DFT results

## orthorhombic hafnium oxide HfO2 (Pca21, No. 29), Sc_{Hf}–Si_{Hf} center, lowest-energy structure taken separately for each charge
DFT (r2SCAN) results
remark: not checked against measurements
lowest principal value of the elastic dipole (positive if it expands the crystal) (charge -1, Fermi level at the valence band top): -15.6 eV
middle principal value of the elastic dipole (positive if it expands the crystal) (charge -1, Fermi level at the valence band top): 1.4 eV
highest principal value of the elastic dipole (positive if it expands the crystal) (charge -1, Fermi level at the valence band top): 6.8 eV

## alpha-Al2O3 (R-3c, No. 167), Y_{Al}–Y_{Al} center, lowest-energy structure taken separately for each charge
hybrid DFT (HSE06) results
remark: not checked against measurements
lowest principal value of the elastic dipole (positive if it expands the crystal) (charge 0): 26.4 eV
middle principal value of the elastic dipole (positive if it expands the crystal) (charge 0): 48.1 eV
highest principal value of the elastic dipole (positive if it expands the crystal) (charge 0): 50.1 eV

## indium phosphide InP, P_{In}–Si_{In} center, lowest-energy structure taken separately for each charge
hybrid DFT (HSE06) results
lowest principal value of the elastic dipole (positive if it expands the crystal) (charge +2, Fermi level at the valence band top): -14.2 eV
middle principal value of the elastic dipole (positive if it expands the crystal) (charge +2, Fermi level at the valence band top): -13.5 eV
highest principal value of the elastic dipole (positive if it expands the crystal) (charge +2, Fermi level at the valence band top): -3.9 eV

## zinc-blende GaAs (F-43m), Ir on Ga's site, in its lowest form at each charge
DFT (r2SCAN) results
remark: the spin is unsure
lowest principal value of the elastic dipole (positive if it expands the crystal) (charge 0): -4.4 eV
middle principal value of the elastic dipole (positive if it expands the crystal) (charge 0): 0.9 eV
highest principal value of the elastic dipole (positive if it expands the crystal) (charge 0): 0.9 eV

## diamond-cubic Ge (Fd-3m), In on Ge's site next to S on Ge's site, in its lowest form at each charge
DD-r2SCAN results
lowest principal value of the elastic dipole (positive if it expands the crystal) (charge 0): 2.2 eV
middle principal value of the elastic dipole (positive if it expands the crystal) (charge 0): 8.8 eV
highest principal value of the elastic dipole (positive if it expands the crystal) (charge 0): 8.8 eV

## wurtzite ZnO (P63mc), interstitial S, in the lowest form on its migration path
DFT (PBEsol) results
remark: a rival form or path lies close; not checked against measurements
lowest principal value of the elastic dipole (positive if it expands the crystal) (charge 0): 14.0 eV
middle principal value of the elastic dipole (positive if it expands the crystal) (charge 0): 14.7 eV
highest principal value of the elastic dipole (positive if it expands the crystal) (charge 0): 18.1 eV

## 4H-SiC (P63mc), N on C's site next to interstitial H, in its lowest form at each charge
hybrid DFT (HSE06) results
remark: the pair may not be bound; not checked against measurements
lowest principal value of the elastic dipole (positive if it expands the crystal) (charge +2, Fermi level at the valence band top): -5.8 eV
middle principal value of the elastic dipole (positive if it expands the crystal) (charge +2, Fermi level at the valence band top): -0.9 eV
highest principal value of the elastic dipole (positive if it expands the crystal) (charge +2, Fermi level at the valence band top): 5.6 eV

## bixbyite In2O3, Zn_{In}–Zr_{In} center, lowest-energy structure taken separately for each charge
DFT (r2SCAN) results
remark: not checked against measurements
lowest principal value of the elastic dipole (positive if it expands the crystal) (charge 0): -6.2 eV
middle principal value of the elastic dipole (positive if it expands the crystal) (charge 0): -4.9 eV
highest principal value of the elastic dipole (positive if it expands the crystal) (charge 0): -4.7 eV

## monoclinic ZrO2 (P21/c, No. 14), Al_{Zr}–Cl_{O} center, lowest-energy structure taken separately for each charge
hybrid DFT (HSE06) results
remark: the supercell may bias an open shell's anisotropy; unreliable, as a carrier is only weakly bound; not checked against measurements
lowest principal value of the elastic dipole (positive if it expands the crystal) (charge -1, Fermi level at the valence band top): -2.3 eV
middle principal value of the elastic dipole (positive if it expands the crystal) (charge -1, Fermi level at the valence band top): 8.2 eV
highest principal value of the elastic dipole (positive if it expands the crystal) (charge -1, Fermi level at the valence band top): 13.8 eV

## hexagonal La2O3 (P-3m1), interstitial Br, in the lowest form on its migration path
DFT (r2SCAN) results
remark: not checked against measurements
lowest principal value of the elastic dipole (positive if it expands the crystal) (charge -1, Fermi level at the valence band top): 27.4 eV
middle principal value of the elastic dipole (positive if it expands the crystal) (charge -1, Fermi level at the valence band top): 29.4 eV
highest principal value of the elastic dipole (positive if it expands the crystal) (charge -1, Fermi level at the valence band top): 33.9 eV

## hafnium zirconium oxide HfZrO4 (Pc, No. 7), La_{Zr}–W_{Hf} center, ordered phase of the alloy, minimum-energy defect configuration at each q
DFT (r2SCAN) results
remark: not checked against measurements
lowest principal value of the elastic dipole (positive if it expands the crystal) (charge +1, Fermi level at the valence band top): 8.7 eV
middle principal value of the elastic dipole (positive if it expands the crystal) (charge +1, Fermi level at the valence band top): 12.0 eV
highest principal value of the elastic dipole (positive if it expands the crystal) (charge +1, Fermi level at the valence band top): 18.9 eV

## wurtzite AlN (P63mc), Be on Al's site next to interstitial H, in its lowest form at each charge
DFT (r2SCAN) results
remark: the pair may not be bound; not checked against measurements
lowest principal value of the elastic dipole (positive if it expands the crystal) (charge -2, Fermi level at the valence band top): -8.1 eV
middle principal value of the elastic dipole (positive if it expands the crystal) (charge -2, Fermi level at the valence band top): 6.0 eV
highest principal value of the elastic dipole (positive if it expands the crystal) (charge -2, Fermi level at the valence band top): 6.4 eV

## α-BeO, Li_{Be}–H_{i} center, lowest-energy structure taken separately for each charge
hybrid DFT (HSE06) results
remark: the pair may not be bound; not checked against measurements
lowest principal value of the elastic dipole (positive if it expands the crystal) (charge -2, Fermi level at the valence band top): 10.0 eV
middle principal value of the elastic dipole (positive if it expands the crystal) (charge -2, Fermi level at the valence band top): 21.8 eV
highest principal value of the elastic dipole (positive if it expands the crystal) (charge -2, Fermi level at the valence band top): 22.6 eV

## diamond (C), Mg_{C}–Sn_{C} center, lowest-energy structure taken separately for each charge
DD-r2SCAN results
lowest principal value of the elastic dipole (positive if it expands the crystal) (charge +1, Fermi level at the valence band top): 34.7 eV
middle principal value of the elastic dipole (positive if it expands the crystal) (charge +1, Fermi level at the valence band top): 76.6 eV
highest principal value of the elastic dipole (positive if it expands the crystal) (charge +1, Fermi level at the valence band top): 84.3 eV

## beta-Si3N4 (P63/m, No. 176), Al_{Si}–C_{Si} center, lowest-energy structure taken separately for each charge
DFT (r2SCAN) results
remark: the supercell may bias an open shell's anisotropy; not checked against measurements
lowest principal value of the elastic dipole (positive if it expands the crystal) (charge 0): -12.1 eV
middle principal value of the elastic dipole (positive if it expands the crystal) (charge 0): -2.6 eV
highest principal value of the elastic dipole (positive if it expands the crystal) (charge 0): 12.5 eV

## sphalerite (ZnS), Li_{Zn}–v_{Zn} center, in the lowest-energy configuration along its migration path
DFT (PBEsol) results
remark: the pair may not be bound; not checked against measurements
lowest principal value of the elastic dipole (positive if it expands the crystal) (charge -3, Fermi level at the valence band top): -5.0 eV
middle principal value of the elastic dipole (positive if it expands the crystal) (charge -3, Fermi level at the valence band top): -4.6 eV
highest principal value of the elastic dipole (positive if it expands the crystal) (charge -3, Fermi level at the valence band top): -4.5 eV